Calculated properties

tetragonal Sr2Pd4ZnGa3 (#115) by r²SCAN -> minimum Pd–Ga interatomic distance 2.53 Å, minimum Pd–Zn interatomic distance 2.57 Å, minimum Sr–Pd interatomic distance 3.34 Å
trigonal BaSrZn2In2 (#164) by r²SCAN -> minimum Zn–In interatomic distance 2.83 Å, minimum Sr–Zn interatomic distance 3.30 Å, minimum Ba–In interatomic distance 3.72 Å
Y3Ru8B6 (Fmmm) by r²SCAN -> minimum Ru–B interatomic distance 2.11 Å, minimum Y–B interatomic distance 2.97 Å
orthorhombic WCoRh2 (#38) by r²SCAN -> minimum Co–Rh interatomic distance 2.60 Å, minimum W–Rh interatomic distance 2.61 Å, shortest Rh–Rh bond length 2.64 Å
MnFe4Zn (P-3m1) by r²SCAN -> shortest Fe–Fe bond length 2.47 Å, minimum Mn–Zn interatomic distance 2.50 Å
rhombohedral ZnWF6 (#148) by r2SCAN+U -> minimum W–F interatomic distance 1.98 Å, minimum Zn–F interatomic distance 2.02 Å
monoclinic CsSO3Cl (#14) by r²SCAN -> minimum S–O interatomic distance 1.44 Å, minimum S–Cl interatomic distance 2.15 Å, minimum Cs–O interatomic distance 3.14 Å
CsCoHP3O10 (C2) by r2SCAN+U -> minimum H–O interatomic distance 1.20 Å, minimum P–O interatomic distance 1.50 Å, minimum Co–O interatomic distance 1.96 Å, minimum Cs–O interatomic distance 3.11 Å
Hf2AlGe (P21/m) by r²SCAN -> minimum Al–Ge interatomic distance 2.52 Å, minimum Hf–Al interatomic distance 2.76 Å, minimum Hf–Ge interatomic distance 2.76 Å
rhombohedral CaCu3MnRu3O12 (#148) by r2SCAN+U -> minimum Cu–O interatomic distance 1.94 Å, minimum Ru–O interatomic distance 1.95 Å, minimum Mn–O interatomic distance 2.02 Å, minimum Ca–O interatomic distance 2.60 Å
CsNa2Bi (Pmmn) by r2SCAN+rVV10 -> minimum Na–Bi interatomic distance 3.21 Å, minimum Cs–Na interatomic distance 4.01 Å
orthorhombic Sc5NiTe2 (#55) by r²SCAN -> minimum Sc–Ni interatomic distance 2.46 Å, minimum Sc–Te interatomic distance 2.93 Å
hexagonal Mg2NiIn (#194) by r²SCAN -> minimum Ni–In interatomic distance 2.59 Å, minimum Mg–Ni interatomic distance 2.75 Å
trigonal CaSc2S3 (#164) by r²SCAN -> minimum Sc–S interatomic distance 2.58 Å, minimum Ca–S interatomic distance 2.78 Å
LaPaTe4 (P21/m) by r2SCAN+rVV10 -> minimum Pa–Te interatomic distance 3.07 Å, shortest Te–Te bond length 3.10 Å, minimum La–Te interatomic distance 3.19 Å
Nb6Mo5Mn (Immm) by r²SCAN -> minimum Nb–Mo interatomic distance 2.75 Å, minimum Nb–Mn interatomic distance 2.79 Å
NdPdGa (Pnma) by r²SCAN -> minimum Pd–Ga interatomic distance 2.64 Å, minimum Nd–Pd interatomic distance 2.95 Å
rhombohedral Tb4ZrAl15 (#166) by r²SCAN -> shortest Al–Al bond length 2.74 Å, minimum Tb–Al interatomic distance 2.95 Å, minimum Zr–Al interatomic distance 2.99 Å
orthorhombic KPdUSe3 (#63) by r2SCAN+rVV10 -> minimum Pd–Se interatomic distance 2.52 Å, minimum U–Se interatomic distance 2.80 Å, minimum K–Se interatomic distance 3.28 Å
cubic Cs2NaNbBr6 (#225) by r2SCAN+rVV10 -> minimum Nb–Br interatomic distance 2.64 Å, minimum Na–Br interatomic distance 2.85 Å, minimum Cs–Br interatomic distance 3.88 Å
cubic Pb2Hg4O(NO3)6 (#227) by r²SCAN -> minimum N–O interatomic distance 1.25 Å, minimum Hg–O interatomic distance 2.12 Å, minimum Pb–O interatomic distance 2.79 Å
monoclinic calcium bismuth tantalate (#12) by r²SCAN -> minimum Ta–O interatomic distance 1.89 Å, minimum Bi–O interatomic distance 2.20 Å, minimum Ca–O interatomic distance 2.66 Å
CuZn4Ga (I4/mcm) by r²SCAN -> minimum Cu–Ga interatomic distance 2.34 Å, minimum Cu–Zn interatomic distance 2.58 Å
monoclinic Mg3PuN4 (#13) by r²SCAN -> minimum Pu–N interatomic distance 2.09 Å, minimum Mg–N interatomic distance 2.19 Å
monoclinic SnNbF6 (#12) by r²SCAN -> minimum Nb–F interatomic distance 1.98 Å, minimum Sn–F interatomic distance 2.40 Å
tetragonal Y2NbIr4Ge3 (#115) by r²SCAN -> minimum Ir–Ge interatomic distance 2.43 Å, minimum Nb–Ir interatomic distance 2.56 Å, minimum Y–Ge interatomic distance 3.12 Å
monoclinic W2Pd3Pt4 (#12) by r²SCAN -> minimum Pd–Pt interatomic distance 2.70 Å, minimum W–Pd interatomic distance 2.71 Å, minimum W–Pt interatomic distance 2.71 Å, shortest Pt–Pt bond length 2.75 Å
CsKPo (Pnma) by r2SCAN+rVV10 -> minimum K–Po interatomic distance 3.52 Å, minimum Cs–Po interatomic distance 3.93 Å
Tb3CuGeSe7 (P63) by r²SCAN -> minimum Cu–Se interatomic distance 2.34 Å, minimum Ge–Se interatomic distance 2.34 Å, minimum Tb–Se interatomic distance 2.86 Å
monoclinic SrMg9Ag3 (#12) by r²SCAN -> shortest Ag–Ag bond length 2.84 Å, minimum Mg–Ag interatomic distance 2.84 Å, minimum Sr–Mg interatomic distance 3.54 Å
triclinic C19H17NS (#2) by r2SCAN+rVV10 -> minimum C–H interatomic distance 1.08 Å, minimum C–N interatomic distance 1.33 Å, minimum H–S interatomic distance 1.35 Å, shortest C–C bond length 1.39 Å
La2Pd4InGe3 (P-4m2) by r²SCAN -> minimum Pd–Ge interatomic distance 2.47 Å, minimum Pd–In interatomic distance 2.66 Å, minimum La–Pd interatomic distance 3.31 Å